{"compound": "Sb2O3", "space_group": "C2/m", "method": "r2SCAN+rVV10", "E_form [eV per atom]": -1.41, "measured": "Sb4O6 (phase not stated): formation enthalpy = -344 kcal/mol, or -1.49 eV/atom (298 K)"}
{"compound": "GeNi8Rh2", "space_group": "C2/m, No. 12", "method": "r2SCAN", "NN Ni–Ni separation [Å]": 2.48, "shortest Ni–Rh distance [Å]": 2.48, "shortest Ni–Ge distance [Å]": 2.49}
{"compound": "SrPdIn4", "space_group": "Cmcm", "method": "r2SCAN", "ρλ product along the least favorable axis [×10⁻¹⁶ Ω m²]": 22.2}
{"compound": "Zr6CuSb2", "space_group": "P-62m", "method": "r2SCAN", "shortest Zr–Cu distance [Å]": 2.65, "shortest Zr–Sb distance [Å]": 2.99}